Simulation summary

At the r²SCAN+rVV10 level, monoclinic AgCd2InS4 [No. 8] shows a computed bandgap of 0.57 eV. According to HSE06 + spin-orbit coupling, holes in rhombohedral LiNbO2 [No. 160] has a S (600 K, doping 1e+18 cm⁻³) of 542 uV/K, a S (600 K, doping 1e+19 cm⁻³) of 346 uV/K, a S (600 K, doping 1e+20 cm⁻³) of 163 uV/K and a S (600 K, doping 1e+21 cm⁻³) of 62 uV/K.